DFT results

AlN in the flat-layer P6_3/mmc-type hexagonal structure (planarity imposed), 50% of cation sites occupied by Sc, clamped to the wurtzite phase's (0001) plane at +1% biaxial strain, one quasi-random Al24Sc24N48 cell / HSE06 on r²SCAN+rVV10 geometries (remark: this method missed its lab check) / theoretical band gap (counting any defect levels): 2.1 eV
Mg-doped rutile TiO2 (1 Mg on Ti sites and 1 on interstitial sites per 8 f.u.), lowest arrangement found, stress-free, space group P1 / DFT (PBEsol) (remark: not checked against measurements) / theoretical band gap: 2.7 eV
antipolar orthorhombic (Pbca) Hf0.5Zr0.5O2 with Y on 3.12% of the cation sites, Ga on 3.12% of the cation sites and compensating vacancies on 1.56% of the O sites, stress-free, one quasi-random Hf15Zr15YGaO63 cell / r²SCAN+rVV10 (remark: not checked against measurements) / theoretical band gap (counting any defect levels): 4.2 eV
r-TiO2 (rutile phase), (110) film strained 25% of the way to the lattice of WO2, space group Imma / HSE06 on r²SCAN+rVV10 geometries (remark: not checked against measurements) / theoretical band gap: 3.5 eV
Al0.67Sc0.33N (wurtzite), Mg content 4.17% and Ti content 4.17% of cation sites, stress-free, one quasi-random Al28Sc16Ti2Mg2N48 cell / HSE06 hybrid DFT (remark: this method missed its lab check) / theoretical band gap (counting any defect levels): 3.9 eV
tetragonal (P42/nmc) Hf0.5Zr0.5O2:Ca with Ca at a cation-site fraction of 6.25% and compensating V_O at an O-site fraction of 3.12%, clamped to the polar phase's (111) plane at 0% biaxial strain, in its own lowest orientation, one quasi-random Hf15Zr15Ca2O62 cell / r2SCAN meta-GGA (remark: not checked against measurements; the tetragonal cell is distorted, and is tetragonal only on average) / theoretical band gap (counting any defect levels): 4.3 eV
non-polar orthorhombic (Pbcn) HfO2 with W on 6.25% of the cation sites and compensating vacancies on 3.12% of the cation sites, stress-free, one quasi-random Hf29W2O64 cell / HSE06 on r²SCAN+rVV10 geometries (remark: not checked against measurements) / theoretical band gap (counting any defect levels): 4.4 eV
a (110) superlattice of perovskite SrTiO3 and BaTiO3, 1 and 1 cation planes in turn, stress-free, space group Pm / HSE06 on r²SCAN+rVV10 geometries (remark: not checked against measurements) / theoretical band gap: 3.6 eV
Sc-doped wurtzite AlN with Sc on 33.3% of cation sites, (0001) film at +3% biaxial strain, one quasi-random Al32Sc16N48 cell / HSE06 on r²SCAN+rVV10 geometries (remark: this method missed its lab check) / theoretical band gap (counting any defect levels): 3.7 eV
polar o-phase of HfO2 (Pca2₁), clamped to the polar phase's (101) plane at -2% biaxial strain, in its own lowest orientation / r²SCAN+rVV10 (remark: not checked against measurements) / theoretical band gap: 5.0 eV
tetragonal (P42/nmc) ZrO2 with Ge on 6.25% of the cation sites, clamped to the polar phase's (001) plane at +3% biaxial strain, in its own lowest orientation, one quasi-random Zr30Ge2O64 cell / r²SCAN+rVV10 (remark: not checked against measurements; the tetragonal cell is distorted, and is tetragonal only on average) / theoretical band gap (counting any defect levels): 4.5 eV
perovskite (BaTiO3)_8 containing 3 substitutional Zr at Ti positions, one quasi-random cell, stress-free, space group Cm / HSE06 on r²SCAN+rVV10 geometries (remark: not checked against measurements) / theoretical band gap: 4.1 eV